Simulation summary

crystal; case; theory; remark; result
outward diffusion of C at the Si-terminated MnP-type RhSi(011) surface; axes b < a < c, 1.3 C atoms/nm², from its most stable site up to 2.15 Å deep to that on the surface; RPBE on rescaled rev-vdW-DF2 geometries; "not checked against measurements; a lower route may have been missed"; overall barrier (without zero-point energy) 0.58 eV
borophosphosilicate glass (Si28B6P4O75, B:P:Si = 3:2:14); reaction B-O + CH3OH → B-OCH3 + H-O of one molecule with one B-O bond, attack at B 3-fold coordinated by O, leaving O linked to 1 B and 1 Si with a 155° bond angle, one 1.35 Å bond chosen for low product energy; r2SCAN+rVV10; "barely checked against measurements; the glass is a bond-switching model; probably about 0.2 eV too low, to judge by coupled cluster on molecules; a higher saddle may lie on the way"; "transition-state energy (relative to the free gas and the empty glass) 0.78 eV; activation barrier (from the molecule's lowest state beside the bond) 1.53 eV"
amorphous In-Zn mixed oxide with a molar In-to-Zn ratio of 1:1; "In atom (with a share of the trapped electrons; neighbours O at 2.13, 2.18, 2.22, 2.25 and 2.62 Å; nearest metal Zn at 2.74 Å; 1.96 Å from the defect) at an O vacancy (charge 0; the missing O was bonded to 3 In and 1 Zn; nearest metals Zn at 1.6 Å, In at 2.0 Å, In at 2.0 Å, In at 2.9 Å and In at 3.1 Å)"; r2SCAN ΔSCF; "not checked against measurements; a learned potential made the glass"; core-level In 3d binding-energy shift (relative to its element's mean in the defect-free film) -0.13 eV
elementary step CHCHCHCHCCHCH* + * → CHCHCCHCHCHC* + H* on Rh(100); -; optB88-vdW//rev-vdW-DF2; the same calculation in rev-vdW-DF2 missed its lab check; activation barrier from the adsorbed reactant 0.67 eV